When Ga7AlN8 (space group Cm) (at 6 GPa) is calculated with r²SCAN, the theoretical energy gap is 2.76 eV.
We ran r²SCAN on La2InGaC2O2 (space group P3m1) (remark: without LO-TO splitting) and found that its ω_max(Γ) is 600 cm-1.
When Sc6WO12 (space group R-3) is calculated with r²SCAN, the directional harmonic mean hole mass ⟨1/m_h*⟩⁻¹ is 1.132 m_e.
We ran rSCAN on HfIrSi (space group Pnma) and found that its electronic density of states near the Fermi level (within about 0.4 eV) is 0.482 states/eV per atom.
When LaMgPS (space group R-3m) is calculated with HSE, the theoretical direct band gap is 2.659 eV.
We ran r2SCAN+rVV10 on PtSnMoSe6 (space group P3m1) and found that its electronic density of states near the Fermi level (within about 0.2 eV) is 0.177 states/eV per atom.
When Sc6SnGeS4 (space group C2/m) is calculated with r2SCAN+rVV10 (remark: doubtful: it includes the strain energy of another functional's geometry), the ΔH_f is -1.72 eV atom⁻¹.
We ran r²SCAN on CsRb3Na2Li2Te4 (space group Fmm2) and found that its electron effective mass m* is 0.25 m_e.
We ran r²SCAN on Ti5Al (space group Cmmm) (remark: doubtful: the average over energy may be far from the value at the Fermi level itself, and can even change the other way) and found that its electronic density of states near the Fermi level (within about 0.2 eV) is 1.182 states/eV per atom.
We ran GGA-PBEsol on Fe14AlSi (space group Cmmm) and found that its lowest optical phonon frequency at Γ (imaginary shown as negative) is 99.44 cm-1.
We ran GGA-PBEsol on Ni4VSi3 (space group Cmm2) and found that its lowest optical phonon frequency at Γ (imaginary shown as negative) is 71.90 cm-1.
When Ti2ZrSiGe5 (space group C2) is calculated with PET-OMAD-S (machine-learned potential), the B_0 is 117 GPa.